CuIn<sub>2</sub> (Fm-3m) / r2SCAN meta-GGA / density of states within about 0.2 eV of the Fermi energy: 0.324 states/eV per atom / ⟨v<sub>F</sub>⟩: 13.15 10⁵ m/s / shear modulus (VRH average): 33.42 GPa / aggregate Young's modulus Y (VRH): 85.96 GPa / c<sub>11</sub>: 109.2 GPa / c<sub>12</sub>: 45.87 GPa